Compound, Space group, Theory, DOS at EF [per eV per atom]
Sn2Th, "Cmcm, No. 63", r²SCAN, 0.35
Fe2Ca2O7, "Fd-3m, No. 227", r2SCAN+U, 0.13